compound; space group; system; method; remark; result
Ag2CdGeS4; Pmn21; S vacancy, site 4b at 0.23 0.83 0.88; r2SCAN with HSE06 band edges; further charges may be stable; "(0/2+) charge transition level above the VBM 0.55 eV; (0/2+) charge transition level below the CBM 1.21 eV"
KTeOF3; P21; (20-1) surface, outermost layer half a layer of F, subsurface K, Te, half a layer of F and O2F2, from the bulk band edges; DFT-r2SCAN; -; electron affinity (EA) 2.3 eV
Na2AuSb; Cmcm; chromium atom occupying a sodium lattice site, at the chemical potential limit most favorable to the defect; r2SCAN+rVV10 with HSE06 band edges; -; energy of defect formation with the Fermi level at the gap centre 1.18 eV
La3Ru4Sn13; Pm-3n; (110) surface, outermost layer half a layer of Ru2Sn, subsurface 3 Sn; DFT-r2SCAN; -; half the trace of the surface stress tensor (tensile positive) -0.8 N/m
YScPt2Ga4; Amm2; (102) surface, outermost layer Sc, subsurface Ga; DFT-r2SCAN; -; workfunction 3.9 eV
rhombohedral Sb2Te3; R-3m; Mg on Sb's site; r2SCAN+rVV10 with HSE06 band edges; -; "(-/0) charge transition level above the VBM 0.00 eV; (-/0) charge transition level below the CBM 0.43 eV"
CaSc2TiO6; R3; scandium-on-calcium antisite; DFT-HSE06; further charges may be stable; "(0/+) charge transition level above the VBM 4.15 eV; (0/+) charge transition level below the CBM 1.06 eV"
VPt3; Pm-3m; neutral vanadium vacancy, V-rich growth conditions; DFT-r2SCAN; -; "formation energy before geometry optimization 2.10 eV; net moment change -3.4 μ_B"